r2SCAN+rVV10 predicts that antimony-121 Mössbauer spectra of orthorhombic In1 K2 Na1 Sb2 in Cmce has an average Mössbauer isomer shift (IS) referenced to InSb of 0.46 mm/s.

r2SCAN+rVV10 gives the 121Sb Mössbauer spectrum of LaSc5Sb6 in C2/m an average Mössbauer isomer shift (IS) referenced to InSb of 1.19 mm/s.

r2SCAN+rVV10 gives the 121Sb Mössbauer spectrum of Sb2As in C2/m an average Mössbauer isomer shift (IS) referenced to InSb of -2.62 mm/s.

r2SCAN predicts that antimony-121 Mössbauer spectra of triclinic Ba3 O9 Sb2 Sr1 in P-1 has an average Mössbauer isomer shift (IS) referenced to InSb of 7.64 mm/s.

r2SCAN+rVV10 predicts that the 121Sb Mössbauer spectrum of Ba5Sb3F in I4/mcm has an average Mössbauer isomer shift (IS) referenced to InSb of 1.11 mm/s.

r2SCAN predicts that antimony-121 Mössbauer spectra of tetragonal Cd2 La1 O2 Sb2 U1 in P4mm has an average Mössbauer isomer shift (IS) referenced to InSb of 0.35 mm/s.

r2SCAN+rVV10 gives antimony-121 Mössbauer spectra of monoclinic La6 Sb5 Te1 in C2/m an average Mössbauer isomer shift (IS) referenced to InSb of 1.11 mm/s.

r2SCAN+rVV10 predicts that antimony-121 Mössbauer spectra of monoclinic Cl5 Sb1 in P2_1/c has an average Mössbauer isomer shift (IS) referenced to InSb of 4.25 mm/s.

r2SCAN+rVV10 predicts that antimony-121 Mössbauer spectra of tetragonal Cu3 La4 Sb8 in P-4m2 has an average Mössbauer isomer shift (IS) referenced to InSb of 0.00 mm/s.

r2SCAN+rVV10 predicts that the 121Sb Mössbauer spectrum of SrMnSb2 in P4/nmm has an average Mössbauer isomer shift (IS) referenced to InSb of 0.05 mm/s.

r2SCAN predicts that antimony-121 Mössbauer spectra of tetragonal Ni2 Sb2 Sm1 in P4/nmm has an average Mössbauer isomer shift (IS) referenced to InSb of 1.36 mm/s.

r2SCAN gives the 121Sb Mössbauer spectrum of MnCoSb in Fm-3m an average Mössbauer isomer shift (IS) referenced to InSb of 1.83 mm/s.

r2SCAN predicts that antimony-121 Mössbauer spectra of rhombohedral Ni1 Rh1 Sb2 Ti2 in R3m has an average Mössbauer isomer shift (IS) referenced to InSb of 2.70 mm/s.

r2SCAN+rVV10 gives antimony-121 Mössbauer spectra of monoclinic K6 Sb3 Tl2 in C2/c an average Mössbauer isomer shift (IS) referenced to InSb of 0.38 mm/s.

r2SCAN+rVV10 predicts that antimony-121 Mössbauer spectra of tetragonal Al1 Ga2 Sb3 in I-4m2 has an average Mössbauer isomer shift (IS) referenced to InSb of 1.00 mm/s.

r2SCAN+rVV10 gives antimony-121 Mössbauer spectra of tetragonal Ba2 Ca1 Pd4 Sb3 in P-4m2 an average Mössbauer isomer shift (IS) referenced to InSb of 1.40 mm/s.